| Compound | Symmetry | Case | Method | Result |
|---|---|---|---|---|
| ScFeC | Cmmm | - | DFT-r2SCAN | worst-axis ρ<sub>0λ</sub> 48.6 ×10⁻¹⁶ Ω m² |
| ScHfAs2 | R-3m | - | DFT-r2SCAN | N_3d(E<sub>F</sub>) of Sc in states/(eV·Sc atom) 0.49; N_5d(E<sub>F</sub>) of Hf in states/(eV·Hf atom) 0.77; N_4s(E<sub>F</sub>) of As in states/(eV·As atom) 0.007; N_4p(E<sub>F</sub>) of As in states/(eV·As atom) 0.10 |
| Ag<sub>3</sub>PdBa<sub>3</sub> | #12 | - | DFT-r2SCAN | computed band gap E<sub>g</sub> 0.00 eV |
| Cs2ZnMnCl6 | Fm-3m | - | r2SCAN+U+rVV10 | m<sub>e</sub>* 0.34 m_e |
| GaPd<sub>8</sub>Se<sub>2</sub> | #2 | - | DFT-r2SCAN | computed band gap E<sub>g</sub> 0.00 eV |
| C10H22Cl2CuN2 | C2 | - | r2SCAN+rVV10 | number of 2p electrons per nitrogen atom in filled states 3.2; DOS-weighted average of E − E<sub>VBM</sub> over occupied N 2p states -5.30 eV; number of 1s electrons per hydrogen atom in filled states 0.7; DOS-weighted average of E − E<sub>VBM</sub> over occupied H 1s states -5.41 eV; number of 3d electrons per copper atom in filled states 9.4; DOS-weighted average of E − E<sub>VBM</sub> over occupied Cu 3d states -2.41 eV |
| Zn<sub>6</sub>ZrMg<sub>5</sub> | #65 | - | DFT-r2SCAN | E<sub>f</sub> -0.12 eV per atom |
| MnAgCsSe<sub>2</sub> | #119 | - | r2SCAN+rVV10 | net spin moment 0.00 μ_B/atom |
| BaLa8Co4 | I4/m | - | DFT-r2SCAN | imaginary part of the dielectric constant due to interband transitions at 3 eV 13; imaginary part of the dielectric constant due to interband transitions at 5 eV 3.6 |
| Hg<sub>2</sub>LiK<sub>3</sub>F<sub>9</sub> | #164 | - | DFT-r2SCAN | net spin moment 0.07 μ_B/atom |
| SnGa<sub>2</sub>SrO<sub>6</sub> | #148 | tin-119 Mössbauer spectra | DFT-r2SCAN | isomeric shift of Sn referred to CaSnO<sub>3</sub> or SnO<sub>2</sub> 0.22 mm/s; Sn quadrupole splitting -0.61 mm/s; principal component of the electric field gradient at the tin site 7.35 ×10²¹ V/m²; Sn quadrupolar asymmetry parameter η<sub>Q</sub> 0.00 |
| YbIrSn | P-62m | 193Ir Mössbauer spectrum | DFT-r2SCAN | ⟨δ⟩ relative to Ir metal 0.82 mm/s |